Simulation summary

- Li2Sn5 (space group P4/mbm), Bi substituting for Sn (site 2 of 2), 10% Bi: DFT-PBEsol (remark: doubtful) density of states within about 0.4 eV of the Fermi energy 0.315 states/eV per atom
- TiTaW₂Mo₄ (space group R3̄m), point defect Mn(Ti), 1 in 4: DFT-r2SCAN (remark: doubtful: a missing or small moment may come from starting with too little spin, or none) density of states within about 0.4 eV of the Fermi energy 0.543 states/eV per atom
- W2B (space group I4/mcm): DFT-PBE density of states within about 0.4 eV of the Fermi energy 0.538 states/eV per atom
- Ag₂NiSn (space group P4/nmm): DFT-PBE density of states within about 0.4 eV of the Fermi energy 0.466 states/eV per atom